Simulation summary

Q: What does RPBE on rescaled r2SCAN geometries give for F at a vacancy trap site in titanium in P63/mmc, #194 (F in 5-fold Ti coordination) (remark: not checked against measurements)?
A: The interstitial F–vacancy binding energy without zero-point correction (positive = attractive) is 0.66 eV and the trapping energy of interstitial fluorine at the vacancy (positive if trapping is favourable, including r2SCAN zero-point energy) is 0.67 eV.